First-principles data

Within DFT (r2SCAN), substitutional zirconium on the silicon site in β-Si3N4 (charge 0) (remark: such values missed their lab check; the frozen core may make Si's shifts 10 to 20% too large) is found to have a mean Si 2p BE shift vs. defect-free bulk in the initial-state approximation (2 atoms 3.0 Å from the defect centre, lower-valued of 2 groups at this distance) of -0.19 eV, a Si 2p BE(defective) − BE(pristine), initial state only, single atom, higher-valued of 2 kinds of site at 3.0 Å from the defect centre of -0.05 eV, a Si 2p ΔBE (initial state, defective minus perfect crystal, 2-atom average at 3.1 Å from the defect center) of -0.09 eV, a Si 2p binding energy shift from the defect-free crystal in the initial-state approximation, for one atom 3.2 Å from the defect centre (lower value of 2 site types at this distance) of -0.22 eV, an initial-state Si 2p core-level binding energy shift relative to the pristine crystal, averaged over 2 atoms at 3.2 Å from the defect center (higher value of 2 inequivalent site types at that distance) of -0.10 eV and a defect-induced change in the 2p binding energy of one silicon atom 3.7 Å from the center of the defect (initial-state model, relative to the perfect crystal) of 0.20 eV. A boron interstitial defect in diamond cubic Si (charge +1) was studied in DFT (r2SCAN) (remark: such values missed their lab check; one k-point can split like atoms by about 0.3 eV; the frozen core may make Si's shifts 10 to 20% too large), where its defect-induced change in the 2p binding energy of one silicon atom 1.0 Å from the center of the defect (initial-state model, relative to the perfect crystal) equals 1.40 eV, its Si 2p ΔBE (initial state, defective minus perfect crystal, 3-atom average at 2.2 Å from the defect center) equals 0.91 eV, its Si 2p binding energy shift from the defect-free crystal in the initial-state approximation, for one atom 3.1 Å from the defect centre (lower value of 2 site types at this distance) equals 0.53 eV, its initial-state Si 2p core-level binding energy shift relative to the pristine crystal, averaged over 3 atoms at 3.1 Å from the defect center (higher value of 2 inequivalent site types at that distance) equals 0.70 eV, its Si 2p ΔBE (initial state, defective minus perfect crystal, 3-atom average at 3.7 Å from the defect center) equals 0.46 eV and its defect-induced change in the 2p binding energy of one silicon atom 4.0 Å from the center of the defect (initial-state model, relative to the perfect crystal) equals 0.35 eV. Substitutional oxygen on the carbon site in 4H-SiC (4H polytype, charge 0, on the C site with 4 Si at 1.89 Å) was studied in DFT (r2SCAN) (remark: such values missed their lab check; the frozen core may make Si's shifts 10 to 20% too large), where its defect-induced change in the 2p binding energy of one silicon atom 4.6 Å from the center of the defect (initial-state model, relative to the perfect crystal) equals 0.18 eV. C on Si's site next to Ga on Si's site in alpha-quartz SiO2 [P3221] (charge -1) was studied in DFT (r2SCAN) (remark: such values missed their lab check), where its defect-induced change in the 2p binding energy of one silicon atom 3.9 Å from the center of the defect (initial-state model, relative to the perfect crystal) equals -1.20 eV, its defect-induced change in the 1s binding energy of one oxygen atom 4.2 Å from the center of the defect (initial-state model, relative to the perfect crystal) equals -0.55 eV and its defect-induced change in the 2p binding energy of one silicon atom 4.4 Å from the center of the defect (initial-state model, relative to the perfect crystal) equals -1.16 eV. Within DFT (r2SCAN), a nitrogen antisite on the oxygen site complexed with a nitrogen antisite on the oxygen site in sinoite (Si2N2O) (charge 0) (remark: such values missed their lab check; the frozen core may make Si's shifts 10 to 20% too large) is found to have a Si 2p ΔBE (initial state, defective minus perfect crystal, 2-atom average at 1.8 Å from the defect center) of -0.28 eV, a Si 2p ΔBE (initial state, defective minus perfect crystal, 2-atom average at 2.6 Å from the defect center) of -0.20 eV, a defect-induced change in the 2p binding energy of one silicon atom 3.7 Å from the center of the defect (initial-state model, relative to the perfect crystal) of -0.32 eV and a defect-induced change in the 2p binding energy of one silicon atom 3.8 Å from the center of the defect (initial-state model, relative to the perfect crystal) of -0.29 eV.